Calculated properties

formula; symmetry; case; method; result
PbO2; I4/m; (100) surface, 11.2 Å film; HSE06; computed E_g (direct) 0.982 eV
Co2Ni3Pd3; P2/m; -; r2SCAN; net magnetic moment μ 0.9 μB/atom
Li2CaI4; C2/m; -; PBEsol; computed band gap 3.7 eV
Sc2Pd3Al; P-3m1; (10-10) surface, 11.7 Å film; HSE06; computed band gap 0.0 eV